Calculated properties

Nb2MoSe4Te2 (space group P3m1) | HSE06 | net magnetization 0.22 Bohr magnetons per atom